Crystal	Symmetry	Case	Method	Remark	Result	lab value
SiHCl3 model	-	-	VASP (PBE-TS)	-	crystal lattice energy 42.5 kJ mol⁻¹; molar volume 79.3 cm³/mol; ρ 1.71 g/cm3	-
Cu4TeI2	R3m	nonmagnetic calculation	HSE06+D3	-	volume per atom 22.3 Å³ per atom	-
A-type yttrium oxide	-	(01-11) face	DFT-r2SCAN	-	surface formation energy 1.04 J m⁻²	Y2O3 (cubic, Ia-3): mean surface energy 1.66 J/m² (surface enthalpy)
LaRuB2	Pnma	-	DFT-PBE	-	magnetic moment per atom 0.00 μ_B/atom	-
Li2BaPd2	I4/mmm	(112) face	DFT-r2SCAN	-	workfunction 3.24 eV	-
SnS, doped with 10^18.46 cm⁻³ Na, grown at 340 °C with anion share 1	-	-	our DFT code (r2SCAN)	an upper limit	log10 of the compensating charge concentration in cm⁻³ 12	-
Rh3Ga5Ge2	I-43m	-	DFT-r2SCAN	-	magnetic moment per atom 0.00 μ_B/atom	-
CeNi4Cu	P-6m2	-	DFT-r2SCAN	-	volume per atom 13.6 Å³ per atom	-
Ir Σ5(310) STGB with B segregation	-	-	VASP (PBEsol)	-	grain boundary energy (GBE) 0.545 J m⁻²; embrittling energy 0.247 eV per solute; segregation energy ΔE_seg for the least favourably bound solute atom -1.90 eV; dilation perpendicular to the boundary plane 0.558 Å	-
ScPt2Si2	C2/m	hydrogen interstitial (H_i)	DFT-PBEsol	-	H binding energy (one added atom) -0.35 eV; volume occupied by a single inserted H atom 0.8 Å³; ΔM_tot of the cell on adding one H atom 0.00 Bohr magnetons	-
CsHf3H4Te2	P4/mmm	(001) face, alternative termination	r2SCAN+rVV10	-	surface formation energy 0.64 J m⁻²	-
Na2MoO4 (sodium molybdate)	Fd-3m	-	DFT-r2SCAN	-	E_ST (electron) 0.93 eV; electron polaron level below the CBM 2.04 eV; energy level below the CBM of an electron self-trapped on Mo 2.04 eV	-
WAl12	Im-3	(111) face	DFT-r2SCAN	-	workfunction 4.36 eV	-
Al30Ga16B2N48 doped with silicon and strained to −1.5%	-	-	HSE (32% exact exchange)	-	excess energy over the unstrained binary constituents 111 meV per cation	-
20 µm of 3C-GaN, doped to 2e15 cm⁻³	-	-	VASP (mBJ)	-	reverse breakdown voltage V_BR 2860 V; e⁻ drift velocity at breakdown 1.05 10⁷ cm/s	-
Be2SiO4 (beryllium silicate)	P21/c	-	DFT-r2SCAN	-	high-frequency dielectric constant ε_∞ (r2SCAN) 2.75	-
LiLaSn	F-43m	(110) face	DFT-PBE	-	surface formation energy 0.60 J m⁻²	-
Y4MgNi2In	Amm2	-	DFT-r2SCAN	the magnetic order is undecided	maximum local magnetic moment 0.35 Bohr magnetons; magnetic polarization J 0.00 T; absolute value of the spin polarization at E_F 0.0 %; lowest energy among non-FM spin configurations, referenced to FM -2 meV per magnetic atom	-
Ag2SiSe3	P-1	-	DFT-HSE06	-	theoretical direct band gap 2.34 eV	-
4H-SiC:Al ([Al] = 10^17 cm⁻³, growth temperature 1950 °C, anion share 0.3)	-	-	our DFT code (r2SCAN)	-	log₁₀ of the hole density in cm⁻³ 16.73; acceptor level E_A 0.160 eV; solute supersaturation Δμ -2.09 eV	-
CsLaRh4As4	P4/mmm	-	r2SCAN+rVV10	-	magnetic moment per atom 0.03 μ_B/atom	-
Al26Ga20B2N48 doped with germanium and strained to +1%	-	-	HSE (32% exact exchange)	-	excess energy over the unstrained binary constituents 79 meV per cation	-
ordered ZnHf0.5Ti0.5N2	Pmc21	-	HSE06+D3	-	theoretical E_gap 2.46 eV	-
CuBr (copper(I) bromide)	P63/mmc	(0001) face	HSE06, with the vacuum from r2SCAN+rVV10	-	HSE06 depth of the valence band maximum below the vacuum level 6.42 eV; electron affinity χ calculated with HSE06 4.33 eV	-